{"compound": "CeLaBr6", "space_group": "P-6, #174", "system": "-1.5% uniaxial strain parallel to [0001]", "method": "LDA", "largest local magnetic moment (spin contribution) [Bohr magnetons]": 1.091}
{"compound": "Cd2Ni2Ta2O9", "space_group": "P-3c1", "method": "r2SCAN", "largest local magnetic moment (spin contribution) [Bohr magnetons]": 1.690}
{"compound": "NaCrV2O7", "space_group": "P2/c", "method": "r2SCAN", "largest local magnetic moment (spin contribution) [Bohr magnetons]": 2.830}
{"compound": "CoC2N2S2", "system": "freestanding sheet, in-plane uniaxial ε = +6%, ⊥ shortest lattice translation", "method": "PBE", "largest local magnetic moment (spin contribution) [Bohr magnetons]": 0.818, "energy relative to the unstrained structure [meV per atom]": 30.13, "uniaxial membrane stress (negative in compression) [N/m]": 6.044}
{"compound": "NbCoF6", "space_group": "P42/mcm, #132", "method": "PBE+U", "largest local magnetic moment (spin contribution) [Bohr magnetons]": 2.750}
{"compound": "Mn2AsBr", "space_group": "P3m1, #156", "method": "HSE06", "largest local magnetic moment (spin contribution) [Bohr magnetons]": 4.154}
{"compound": "OsK2Cl3Br3", "space_group": "Fmm2, #42", "method": "HSE06", "largest local magnetic moment (spin contribution) [Bohr magnetons]": 1.618}
{"compound": "MnMgF4", "space_group": "Cmmm, #65", "method": "LAK", "largest local magnetic moment (spin contribution) [Bohr magnetons]": 4.631}
{"compound": "MnCaO2", "space_group": "I41/amd, #141", "method": "LDA (VWN)", "largest local magnetic moment (spin contribution) [Bohr magnetons]": 4.351}
{"compound": "Cu2FeSSe2", "space_group": "P3m1", "system": "+2% uniaxial strain along [11-20]", "method": "HSE06", "largest local magnetic moment (spin contribution) [Bohr magnetons]": 2.950}
{"compound": "ZnFeAsCl", "space_group": "Cm, #8", "system": "biaxially strained by +2.4% in the (001) plane", "method": "LAK", "largest local magnetic moment (spin contribution) [Bohr magnetons]": 3.417}
{"compound": "BaMnAsBi", "space_group": "I4/mmm", "method": "LDA", "largest local magnetic moment (spin contribution) [Bohr magnetons]": 3.671}